Simulation summary

Calculations on [V(NH3)(H2O)5]2+ (solvent: water) (geometry: octahedral, multiplicity: 4) with B3LYP-D4/C-PCM with no outer waters yield a V–N(ammine) bond distance of 2.191 Å, a shortest V–O(water) distance of 2.165 Å and a maximum V–O distance to coordinated water of 2.179 Å.